Simulation summary

Task: estimate the r²SCAN+D3(BJ) result for ZrTiS₄ (P2/m).
Answer: directionally averaged hole effective mass (harmonic mean) 0.645 m0